Computed values

Formula; Functional; Electron barrier from the bottom layer into the top layer [eV]
1L-tin monosulfide/1L-platinum disulfide; r²SCAN+rVV10 with HSE06 band edges; 0.923
1L-gallium(II) sulfide/1L-W₀.₅Mo₀.₅Se₂; r²SCAN+rVV10 with HSE06 band edges; 0.164
1L-yttrium oxybromide/1L-hafnium disulfide; r²SCAN+rVV10 with HSE06 band edges; 2.74
1L-W₀.₅Mo₀.₅Te₂/1L-indium monoselenide; r²SCAN+rVV10 with HSE06 band edges; 0.390
1L-CaFI/1L-hafnium disulfide; r²SCAN+rVV10 with HSE06 band edges; 3.09
1L-calcium hydroxide/1L-tin monosulfide; r²SCAN+rVV10 with HSE06 band edges; 1.82
1L-lead iodide/1L-HfSSe; r²SCAN+rVV10 with HSE06 band edges; 0.541
1L-hafnium nitride chloride/1L-tungsten disulfide; r²SCAN+rVV10 with HSE06 band edges; -0.294